Calculations on Ga5AlN3As3(10-10) surface [P31m] (16.0 Å film) with r²SCAN (remark: doubtful) yield a vacuum work function of 4.37 eV.
Calculations on Pd5Au2Zn2 [C2/m] with PET-OMAD-S (machine-learned potential) yield a min. optical phonon freq. at Γ (imag. as negative) of 77.13 cm⁻¹.
With HSE, we obtain for MoAlCu4 [C2] (remark: doubtful) a volume of 13.2 Å³/atom.
With HSE, we obtain for the point defect v_Ru× (site 2 of 2) in Y3RuO6 [R-3] (40-atom cell) (remark: doubtful) a computed largest energy gap near the Fermi level of 1.147 eV, a computed E_LUMO − E_HOMO of 0.550 eV, a total spin magnetic moment of the cell of 2 μB and a highest spin moment of any atom of 1.146 μB.
With HSE, we obtain for EuIrSn2 [Cmcm] a net magnetization of 1.76 μB/atom.
Calculations on the point defect Sb_Si in Ba2SiS4 [Ama2] (1 in 4) with BLYP yield a total spin magnetic moment of the cell of 1 μB and a highest spin moment of any atom of 0.180 μB.
Calculations on Mn2Fe2Co(11-20) surface [R3m] (6.1 Å film) with SevenNet-l3i5 (machine-learned potential) yield a surface energy σ of 2.35 J/m².
With LDA, we obtain for V2Sn [I4/mmm] (remark: doubtful: it includes the strain energy of another functional's geometry) an E_f of -0.11 eV per atom.
With LDA+SOC, we obtain for PdNi3(11-20) surface [R-3m] (3.9 Å film) a near-Fermi-level density of states (DOS, window half-width ≈ 0.2 eV) of 1.963 states/eV per atom, a highest spin moment of any atom of 0.809 μB and a highest atom-resolved orbital moment mL in absolute value of 0.067 μB.
With HSE, we obtain for Ti12Zn3Sn [Im-3m] a near-Fermi-level density of states (DOS, window half-width ≈ 0.4 eV) of 0.779 states/eV per atom.
Calculations on Hf6MnAsP [P-6] with LDA yield a net magnetization of 0.04 μB/atom.
Calculations on ScCo2 [P63/mmc] with HSE03 yield a net magnetization of 0.94 μB/atom.
Calculations on MnNi5Ga2 [Fmmm] with LDA yield a near-Fermi-level density of states (DOS, window half-width ≈ 0.4 eV) of 0.806 states/eV per atom, a spin polarization near the Fermi level of 12.42 % and a highest spin moment of any atom of 3.221 μB.
With HSE12s, we obtain for Sc2PbZrO6 [R3] a computed largest energy gap near the Fermi level of 4.424 eV and a computed E_LUMO − E_HOMO of 4.424 eV.
Calculations on the point defect Zn_Si in D88 Zr5Si3 (1 in 12) with r²SCAN yield a near-Fermi-level density of states (DOS, window half-width ≈ 0.4 eV) of 0.499 states/eV per atom.
With vdW-DF2, we obtain for the (10-10) surface of Y3Ni2AuIn3 [P-62m] (6.5 Å film) a vacuum work function of 3.68 eV.